At the HSE06 level, the Zn_{Ga}–v_{Sb} center in GaSb (remark: v_Sb can rearrange into a lower defect) shows a pairing energy (Zn_{Ga}′ + v_{Sb}^• + 2 h⁺ → (Zn_{Ga}-v_{Sb})^••, positive means attraction) of 0.82 eV and a pairing energy (Zn_{Ga}′ + v_{Sb}^• → (Zn_{Ga}-v_{Sb})^×, positive means attraction) of 0.62 eV.